DFT results

Crystal & Case & Functional & Remark & Result \\
\hline
a-SiO2-coated a-InGaZnO4 (model structure 2) & added F atom (bonded to 1 Si at 1.57 Å; 2.8 Å into the amorphous SiO2 from the interface) at an O vacancy with added 2 F (charge 0; 5.3 Å into the amorphous SiO2 from the interface) in a stack & HSE06 ΔSCF & atoms' shifts narrowly missed their lab check; one small model of the interface & core-level F 1s binding energy (from the valence band maximum of amorphous InGaZnO4, calibrated to one measured line) 683.94 eV \\
non-crystalline HfO2 layer over a non-crystalline In3GaZn2O8 underlayer & added F atom (bonded to 2 In at 2.13 to 2.32 Å and 1 Ga at 2.17 Å; 2.8 Å into the amorphous In3GaZn2O8 from the interface) at an O vacancy with added F (charge +1; 2.8 Å into the amorphous In3GaZn2O8 from the interface) in a stack & r2SCAN ΔSCF on HSE06 geometries & atoms' shifts narrowly missed their lab check; one small model of the interface & core-level F 1s binding energy (from the valence band maximum of amorphous In3GaZn2O8, calibrated to one measured line) 683.87 eV \\
clean Mo(110) & F atom (bonded to Ta) of intact adsorbed TaF5, θ = 0.89 nm⁻² & r2SCAN ΔSCF on r2SCAN+rVV10 geometries & its lab check passed, but had no case like this; partly dissociated, with a bond stretched by over 18% & core-level F 1s binding energy (from the Fermi level, calibrated to one measured line) 684.62 eV \\
surface-hydroxylated m-HfO2(001) (7.6 OH_br/nm²) & F atom (bonded to Mo, and to Hf of the surface) of intact adsorbed MoF6, θ = 0.95 nm⁻² & PBEsol ΔSCF on r2SCAN+rVV10 geometries & its lab check passed, but had no case like this; at best metastable, as a reacted form is lower & core-level F 1s binding energy (from the vacuum level of the adsorbate-free surface, calibrated to one measured line) 689.99 eV \\
clean rutile TiO2(110) surface & F atom (in C5HF6O2; bonded to C; one of 6 alike) of reacted hexafluoroacetylacetone (enol) (split into C5HF6O2 (on Ti) and H (on O)), θ = 0.87 nm⁻² & PBEsol ΔSCF on r2SCAN+rVV10 geometries & its lab check passed, but had no case like this; other products may be lower & core-level F 1s binding energy (from the vacuum level of the adsorbate-free surface, calibrated to one measured line) 693.57 eV \\
Ru(0001) surface with a 1/4 ML p(2×2) oxygen adlayer in hcp hollow sites & F atom (bonded to C) of intact adsorbed CH2F2, θ = 0.99 nm⁻² & PBEsol ΔSCF on r2SCAN+rVV10 geometries & its lab check passed, but had no case like this & core-level F 1s binding energy (from the Fermi level, calibrated to one measured line) 687.46 eV \\
fluorinated bixbyite In2O3(111) at a bridging F coverage of 3.4 nm⁻² & F atom (bonded to 3 In of the surface) of reacted MoF6 (split into F5MoO (with O from the slab, on In) and F (on In)), θ = 0.56 nm⁻² & HSE06 ΔSCF on r2SCAN+rVV10 geometries & its lab check passed, but had no case like this; other products may be lower & core-level F 1s binding energy (from the vacuum level of the adsorbate-free surface, calibrated to one measured line) 690.14 eV \\
hydroxylated wz-ZnO(0001) (5.6 μ-OH nm⁻²) & F atom (bonded to Zn of the surface; accepting an H bond from O) of reacted NF3 (split into NO (with O from the slab, on O) and 3 × F (on Zn)), θ = 0.92 nm⁻² & HSE06 ΔSCF on r2SCAN+rVV10 geometries & its lab check passed, but had no case like this; the slab has an unscreened polarization field; the slab's own field lowers the top's lines by roughly 0.2 eV against the substrate's; other products may be lower & core-level F 1s binding energy (from the vacuum level of the adsorbate-free surface, calibrated to one measured line) 686.79 eV \\
Al2O3(0001) (α phase, clean surface) & F atom (bonded to Ti, and to Al of the surface; one of 3 alike) of intact adsorbed TiF4, θ = 0.73 nm⁻² & HSE06 ΔSCF on r2SCAN+rVV10 geometries & its lab check passed, but had no case like this; partly dissociated, with a bond stretched by over 18% & core-level F 1s binding energy (from the vacuum level of the adsorbate-free surface, calibrated to one measured line) 691.17 eV \\
bare (111) surface of cubic bixbyite Y2O3 & F atom (in F5Mo; bonded to Mo; F-Mo 1.86 Å) of reacted MoF6 (split into F5Mo (on O and Y) and F (on Y)), θ = 0.52 nm⁻² & HSE06 ΔSCF on r2SCAN+rVV10 geometries & its lab check passed, but had no case like this; other products may be lower; less sure, as electrons probably drifted into a level that the hole pulls down & core-level F 1s binding energy (from the vacuum level of the adsorbate-free surface, calibrated to one measured line) 689.84 eV \\
clean MgO(100) surface & F atom (bonded to Mo, and to Mg of the surface; one of 4 alike) of intact adsorbed MoF6, θ = 0.71 nm⁻² & HSE06 ΔSCF on r2SCAN+rVV10 geometries & its lab check passed, but had no case like this; a bond of the surface opens; less sure, as electrons probably drifted into a level that the hole pulls down & core-level F 1s binding energy (from the vacuum level of the adsorbate-free surface, calibrated to one measured line) 690.03 eV \\
clean GaN(10-10) surface & F atom (in F5W; bonded to W, and to Ga of the surface) of the adsorbed product of the step WF6 → WF5* + F*, θ = 1.01 nm⁻² & PBEsol ΔSCF on r2SCAN+rVV10 geometries & its lab check passed, but had no case like this; the product may have lower forms & core-level F 1s binding energy (from the vacuum level of the adsorbate-free surface, calibrated to one measured line) 690.80 eV \\
non-crystalline HfO2 layer over a non-crystalline InGa3Zn2O8 underlayer & added F atom (bonded to 1 Hf at 1.99 Å; 1.1 Å into the amorphous InGa3Zn2O8 from the interface) at an O vacancy with added F (charge +1; 1.1 Å into the amorphous InGa3Zn2O8 from the interface) in a stack & PBEsol ΔSCF on HSE06 geometries & atoms' shifts narrowly missed their lab check; one small model of the interface; includes a wider rearrangement of the stack & core-level F 1s binding energy (from the valence band maximum of amorphous InGa3Zn2O8, calibrated to one measured line) 682.56 eV \\
am-SiO2 with a surface OH concentration of 4.1 per nm² & F atom (in F2Si; bonded to Si; one of 2 alike) of the adsorbed product of the step O-H* + O-SiF3* → (O)2SiF2* + HF (earlier: SiF4 binds at O-H and loses F as HF), θ = 0.69 nm⁻² & PBEsol ΔSCF on r2SCAN+rVV10 geometries & its lab check passed, but had no case like this; one small patch, and a learned potential made the glass; the surface is metastable, as it has a lower form; the product may have lower forms & core-level F 1s binding energy (from the vacuum level of the adsorbate-free surface, calibrated to one measured line) 693.22 eV \\
bare Ge(100) slab with p(2×2) dimer buckling & F atom (bonded to C; F-C 1.34 Å; one of 2 alike) of intact adsorbed hexafluorobutadiene, θ = 0.78 nm⁻² & HSE06 ΔSCF on r2SCAN+rVV10 geometries & its lab check passed, but had no case like this & core-level F 1s binding energy (from the vacuum level of the adsorbate-free surface, calibrated to one measured line) 691.95 eV \\
bare GaAs(110) & F atom (bonded to C; 2.3 Å above the adsorbate-free surface's top heavy atom; one of 3 alike) of intact adsorbed hexafluoroacetylacetone (enol), coverage 0.74 per nm² & PBEsol ΔSCF on r2SCAN+rVV10 geometries & its lab check passed, but had no case like this & core-level F 1s binding energy (from the vacuum level of the adsorbate-free surface, calibrated to one measured line) 692.58 eV \\
bare m-ZrO2(-111) surface & F atom (bonded to S; one of 5 alike) of intact adsorbed SF6, θ = 0.75 nm⁻² & HSE06 ΔSCF on r2SCAN+rVV10 geometries & its lab check passed, but had no case like this; less sure, as electrons probably drifted into a level that the hole pulls down & core-level F 1s binding energy (from the vacuum level of the adsorbate-free surface, calibrated to one measured line) 694.55 eV \\
clean Ta(110) & F atom (bonded to 3 Ta of the surface; one of 4 alike) of reacted hexafluorobutadiene (split into 4 × F (on Ta) and C4F2 (on Ta)), θ = 0.81 nm⁻² & r2SCAN ΔSCF on r2SCAN+rVV10 geometries & its lab check passed, but had no case like this; other products may be lower & core-level F 1s binding energy (from the Fermi level, calibrated to one measured line) 685.31 eV \\
clean AlN(10-10) surface & F atom (in F4Mo; bonded to Mo) of reacted MoF6 (split into F4Mo (on Al and N) and 2 × F (on Al)), θ = 1.08 nm⁻² & r2SCAN ΔSCF on r2SCAN+rVV10 geometries & its lab check passed, but had no case like this; other products may be lower; less sure, as electrons probably drifted into a level that the hole pulls down & core-level F 1s binding energy (from the vacuum level of the adsorbate-free surface, calibrated to one measured line) 689.68 eV \\
Si(100)-(2×1), with one Cl on each dimer atom & F atom (in F5Ta; bonded to Ta, and to Si of the surface) of reacted TaF5 (turned into ClF5Ta (with Cl from the slab, on Si)), coverage 0.85 per nm² & PBEsol ΔSCF on r2SCAN+rVV10 geometries & its lab check passed, but had no case like this; other products may be lower & core-level F 1s binding energy (from the vacuum level of the adsorbate-free surface, calibrated to one measured line) 692.00 eV \\
clean Pd(111) & F atom (bonded to 3 Pd of the surface; one of 2 alike) of reacted XeF2 (split into Xe (on Pd) and 2 × F (on Pd)), θ = 0.95 nm⁻² & PBEsol ΔSCF on r2SCAN+rVV10 geometries & its lab check passed, but had no case like this; other products may be lower & core-level F 1s binding energy (from the Fermi level, calibrated to one measured line) 682.17 eV \\
clean Cu(111) & F atom (bonded to P; one of 3 alike) of intact adsorbed PF3, θ = 1.14 nm⁻² & r2SCAN ΔSCF on r2SCAN+rVV10 geometries & its lab check passed, but had no case like this & core-level F 1s binding energy (from the Fermi level, calibrated to one measured line) 687.16 eV \\
structurally distorted (100)-oriented cubic TaN with a bare surface & F atom (bonded to B, and to Ta of the surface; one of 2 alike) of intact adsorbed BF3, θ = 0.65 nm⁻² & PBEsol ΔSCF on r2SCAN+rVV10 geometries & its lab check passed, but had no case like this; the thin slab distorts; the surface is metastable, as it has a lower form; the slab is probably too thin, so it may be 0.4 eV off & core-level F 1s binding energy (from the Fermi level, calibrated to one measured line) 686.94 eV \\
HfO2/SiO2 on strained Si0.5Ge0.5(001) with the in-plane lattice constant of Si & added F atom (bonded to 1 Si at 1.61 Å; 1.0 Å into the amorphous SiO2 from the Si0.5Ge0.5/SiO2 interface at the channel's upper face) at a Si dangling bond (backed by two Si and one Ge) with added F (charge 0; 0.2 Å into the amorphous SiO2 from the Si0.5Ge0.5/SiO2 interface at the channel's upper face) in a stack & HSE06 ΔSCF & atoms' shifts narrowly missed their lab check; one small model of the interface; the alloy is an ordered stand-in & core-level F 1s binding energy (from the valence band maximum of Si0.5Ge0.5, calibrated to one measured line) 685.44 eV \\